Computed values

| compound | symmetry | method | formation energy from the elements [eV per atom] |
|---|---|---|---|
| CaLa₂Se₄ | I4̄2d | r2SCAN+rVV10 | -2.35 |
| Mg₂MnPd₃ | C2/m | r2SCAN meta-GGA | -0.64 |
| Fe4Co3 | C2/m | r2SCAN meta-GGA | -0.17 |
| SrMg4Au2 | P42/mnm | r2SCAN meta-GGA | -0.54 |
| Gd₂CoSi₂ | C2/m | r2SCAN meta-GGA | -0.72 |
| LaYIn6 | P-6m2 | r2SCAN meta-GGA | -0.52 |
| K₂TlAsF₆ | P1 | r2SCAN meta-GGA | -2.47 |
| TbDyCu₂O₂Se₂ | P4mm | r2SCAN meta-GGA | -2.21 |
| MnZrTaO₆ | P4₂nm | r2SCAN+U | -3.04 |
| TaV₂Pd₈ | C2/m | r2SCAN meta-GGA | -0.33 |
| KIrBeH₆ | P312 | r2SCAN meta-GGA | -0.29 |
| Sr2Ca2IrO6 | C2 | r2SCAN meta-GGA | -2.57 |
| Pd₈CuAs₂ | Cm | r2SCAN meta-GGA | -0.25 |
| Ti3Fe4P4 | Immm | r2SCAN meta-GGA | -0.82 |
| Ag5Au4Zn2 | P2/m | r2SCAN meta-GGA | -0.10 |
| La₃FeSn | Pm3̄m | r2SCAN meta-GGA | -0.34 |
| CuBeCr₄Se₈ | F4̄3m | r2SCAN meta-GGA | -0.78 |
| Ca₄Mg₂Ag₅ | Ibam | r2SCAN meta-GGA | -0.23 |
| LiPaTiO₅ | C2/c | r2SCAN meta-GGA | -3.29 |
| HfFe₂Pd₈ | C2/m | r2SCAN meta-GGA | -0.38 |
| PbCu₆O₂(SeO₃)₂Cl₅ | C2/m | r2SCAN+rVV10 | -0.89 |
| Na₂Tl₂OsO₆ | C2/m | r2SCAN meta-GGA | -1.22 |
| CaScIn₄O₈ | R3m | r2SCAN meta-GGA | -2.28 |
| RbSnH | P2₁/m | r2SCAN+rVV10 | -0.28 |